rev-vdW-DF2//r2SCAN+rVV10 run on bare tetragonal W2N(001), β-Mo2N-type, MoO2Cl2 adsorbed on a full inhibitor layer of (dimethylamino)trimethylsilane (bound by SiMe3(NMe2) → SiC5H14N* + ½ H2; 2.0 per nm²), surface cell area 1.46 nm² (remark: not checked against measurements; its electronic state is in doubt; the slab has a lower form) finished: energy change on adsorption of the intact molecule (negative if bound) = -5.39 eV
rev-vdW-DF2//r2SCAN+rVV10 run on pristine Cu(111), dicarbonyl(cyclopentadienyl)cobalt adsorbed on a full inhibitor layer of aniline (bound by aniline → C6H6N* + ½ H2; 5.4 per nm²), surface cell area 1.48 nm² (remark: not checked against measurements) finished: energy change on adsorption of the intact molecule (negative if bound) = -0.36 eV
optB88-vdW//r2SCAN+rVV10 run on Si(100)-2×1 fully covered by H–Si–Si–OH dimers with the same orientation along the row, tricarbonyl(2,3-dimethylbutadiene)ruthenium adsorbed, surface cell area 1.18 nm² (remark: not checked against measurements) finished: energy change on adsorption of the intact molecule (negative if bound) = -0.85 eV
rev-vdW-DF2//r2SCAN+rVV10 run on pristine Mo(110), MoO2Cl2 adsorbed on a full inhibitor layer of octylphosphonic acid (bound by OctPO3H2 → PC8H18O3* + ½ H2; 5.9 per nm²), less one molecule per cell,, surface cell area 1.54 nm² (remark: not checked against measurements; it binds more strongly between the inhibitors; the reference layer relaxed to a lower form) finished: energy change on adsorption of the intact molecule (negative if bound) = -0.76 eV
rev-vdW-DF2//r2SCAN+rVV10 run on clean TiN(100) surface, tricarbonyl(trimethylenemethane)ruthenium adsorbed on a full inhibitor layer of (dimethylamino)dimethyl(octyl)silane (bound by SiMe2(nOct)(NMe2) → SiC12H28N* + ½ H2; 1.1 per nm²), surface cell area 1.78 nm² (remark: not checked against measurements) finished: energy change on adsorption of the intact molecule (negative if bound) = -0.43 eV
optB88-vdW//r2SCAN+rVV10 run on pristine Rh(111), HfCl4 adsorbed on a full inhibitor layer of aniline (bound by aniline → C6H6N* + ½ H2; 3.0 per nm²), less one molecule per cell,, surface cell area 0.99 nm² (remark: not checked against measurements; its electronic state is in doubt; r2SCAN+rVV10's magnetism here may be an artefact; the inhibitors move aside, over an unknown barrier) finished: energy change on adsorption of the intact molecule (negative if bound) = -1.62 eV
r2SCAN+rVV10 run on pristine Ru(0001), bis(ethylcyclopentadienyl)ruthenium adsorbed on a full inhibitor layer of acetone (bound by acetone → C3H5O* + ½ H2; 4.4 per nm²), less one molecule per cell,, surface cell area 1.57 nm² (remark: not checked against measurements) finished: energy change on adsorption of the intact molecule (negative if bound) = -1.06 eV
rev-vdW-DF2//r2SCAN+rVV10 run on wurtzite CoO(0001) with 5.7 bridging OH per nm² (a model of cobalt's native oxide), Hf(NO3)4 adsorbed, 1.40 nm² cell (remark: not checked against measurements; includes a rearrangement of the surface; the adsorbed molecule has a nearly broken bond; this method nearly closes the oxide's gap) finished: energy change on adsorption of the intact molecule (negative if bound) = -2.36 eV